DFT results

r²SCAN on r²SCAN+rVV10 geometries gives a substrate-free ZrO2 film with a thickness of 12 cation layers, cut parallel to the (101) plane of the polar Pca21 crystal (spontaneous polarization along c, positive termination takes up 1 OH⁻ and negative termination 1 H⁺, both per 37 Å²) (remark: not checked against measurements; sensitive to the arrangement of H) an E_vac(P+ face) − E_vac(P− face) of 0.22 eV.
r²SCAN on r²SCAN+rVV10 geometries gives a substrate-free Hf0.5Zr0.5O2 film with a thickness of 8 cation layers, cut parallel to the (011) plane of the polar Pca21 crystal (polarization along the c axis, alternating Hf/Zr layers, coverage of 1 NH3 per 37 Å² on each surface) (remark: not checked against measurements; it may have no barrier to the lower form; sensitive to the arrangement of H; only metastable) an E_vac(P+ face) − E_vac(P− face) of -2.07 eV.
LDA on r²SCAN+rVV10 geometries predicts that a free-standing (011) film of 8 cation layers cut from polar orthorhombic (Pca21) HfO2 (polar axis c, with 2 × (OH⁻ added on the positive face and H⁺ added on the negative face) per 37 Å² cell) (remark: not checked against measurements; it may have no barrier to the lower form; sensitive to the arrangement of H; only metastable) has an E_vac(P+ face) − E_vac(P− face) of 0.67 eV.
r²SCAN+rVV10 predicts that a free-standing (0001) film of 3 cation layers cut from wurtzite (P63mc) AlN (2×2 cell, with 3 × (F⁻ added on the positive face and H⁺ added on the negative face) per 33 Å² cell) (remark: not checked against measurements; sensitive to the arrangement of H) has an E_vac(P+ face) − E_vac(P− face) of 4.65 eV.
LDA on r²SCAN+rVV10 geometries gives a (0001)-cut slab of B4 (wurtzite, P63mc) GaN with 6 cationic layers and vacuum on both sides (NH2⁻/H⁺ adsorbed on the positive/negative polar surface, 3 of each per 2×2 supercell of area 35 Å²) (remark: not checked against measurements; sensitive to the arrangement of H) an E_vac(P+ face) − E_vac(P− face) of 1.37 eV.